Q: What does rev-vdW-DF2 give for Hf at the Y position (site 2 of 2) in BrHIY (P-6m2) (substituted fraction x = 1/8)?
A: The total magnetization of the cell is 0.971 μB and the maximum atom-resolved spin moment is 0.230 μB.

Q: What does mBJ give for In at the Si position in beta-O<sub>4</sub>SiSr<sub>2</sub> (P2<sub>1</sub>/c) (substituted fraction x = 1/4)?
A: The total magnetization of the cell is 1 μB and the maximum atom-resolved spin moment is 0.587 μB.

Q: What does r²SCAN give for a neutral missing Sc atom (site 4 of 4) in ordered Sc<sub>0.875</sub>Ga<sub>0.125</sub>N (C2/m) (32 atoms per supercell) (remark: doubtful)?
A: The total magnetization of the cell is 1.091 μB.

Task: estimate the PBEsol+D3(BJ) result for a neutral H interstitial in KCdFCl2 (P21/m) (30-atom cell).
Answer: total magnetization of the cell 1 μB and maximum atom-resolved spin moment 0.521 μB

Task: estimate the r2SCAN+rVV10 result for Cd at the In position in GeIn<sub>2</sub>O<sub>7</sub>Si (Cm) (substituted fraction x = 1/6).
Answer: total magnetization of the cell 1 μB and maximum atom-resolved spin moment 0.167 μB

Q: What does GGA-PBEsol give for P substituting for O (site 2 of 4) in Ba4Ti3O10 (Fmm2) (1 in 20)?
A: The total magnetization of the cell is 1 μB and the maximum atom-resolved spin moment is 0.683 μB.

Q: What does r²SCAN give for F at the O position (next to 1 Fe) in FeK<sub>2</sub>NaO<sub>3</sub> (Cmme) (substituted fraction x = 1/12)?
A: The total magnetization of the cell is 1 μB and the maximum atom-resolved spin moment is 3.679 μB.

Q: What does HLE16 give for a neutral missing I atom (6-fold site) in AuCs<sub>2</sub>CuI<sub>6</sub> (I4/mmm) (30 atoms per supercell)?
A: The total magnetization of the cell is 1 μB and the maximum atom-resolved spin moment is 0.234 μB.

Q: What does GGA-PBEsol give for a neutral interstitial F atom in MnO<sub>6</sub>WZn<sub>2</sub> (R3) (40 atoms per supercell) (remark: not the ground state)?
A: The total magnetization of the cell is 19 μB and the maximum atom-resolved spin moment is 4.047 μB.

Q: What does AM05 give for Zn at the Au position (4-fold site) in AuCl<sub>3</sub>Fr (I4/mmm) (substituted fraction x = 1/8) (remark: doubtful: the moment doesn't fit the electron count, so bands are partly filled on this k-mesh)?
A: The total magnetization of the cell is 0.501 μB and the maximum atom-resolved spin moment is 0.089 μB.

Task: estimate the r²SCAN result for a neutral missing Ag atom in Ag<sub>3</sub>C<sub>6</sub>K<sub>2</sub>N<sub>6</sub>Na (P-31m) (36 atoms per supercell).
Answer: total magnetization of the cell 1 μB and maximum atom-resolved spin moment 0.194 μB

Q: What does r²SCAN give for As at the Se position in Ag<sub>3</sub>RbSe<sub>2</sub> (P-3m1) (substituted fraction x = 1/12) (remark: doubtful: the moment doesn't fit the electron count, so bands are partly filled on this k-mesh)?
A: The total magnetization of the cell is 0.845 μB and the maximum atom-resolved spin moment is 0.235 μB.

Task: estimate the r²SCAN result for a neutral Zn-on-P antisite (4-fold site) in Ca3Cu2Zn2P4 (P-3m1) (44-atom cell) (remark: doubtful).
Answer: total magnetization of the cell 0.960 μB

Q: What does PBEsol+SOC give for a neutral Te-on-Cd antisite defect (next to 2 Se and 2 Te) in ordered Cd<sub>0.5</sub>Hg<sub>0.5</sub>Se<sub>0.25</sub>Te<sub>0.75</sub> (Amm2) (32 atoms per supercell) (remark: doubtful: the moment doesn't fit the electron count, so bands are partly filled on this k-mesh)?
A: The total magnetization of the cell is 0.816 μB, the maximum atom-resolved spin moment is 0.227 μB and the magnitude of the largest atomic orbital magnetic moment is 0.002 μB.

Q: What does GGA-PBEsol give for a neutral Si vacancy in alpha-cristobalite SiO2 (P41212) (24-atom cell)?
A: The total magnetization of the cell is 4 μB, the maximum atom-resolved spin moment is 0.768 μB and the median optical excitation energy is 2.489 eV.

Task: estimate the r²SCAN result for Si at the N position in N<sub>2</sub>Rb<sub>2</sub>Te (C2/c) (substituted fraction x = 1/12) (remark: doubtful: the cell isn't fully relaxed).
Answer: total magnetization of the cell 1 μB and maximum atom-resolved spin moment 0.218 μB